HfZrO₄ in Pc, tantalum atom occupying a hafnium lattice site complexed with the zirconium vacancy, polar orthorhombic phase, Hf and Zr in alternate (001) planes, charge -3, atom: Ta with 7 O at 1.83 to 2.24 Å, part of the defect by HSE06 ΔSCF on r²SCAN geometries (remark: such values missed their lab check, which had only other elements; the frozen core may make Ta's shifts 10 to 20% too large) => Ta 4f core-level binding energy shift relative to substitutional Ta on the Hf site in charge state +1 -0.89 eV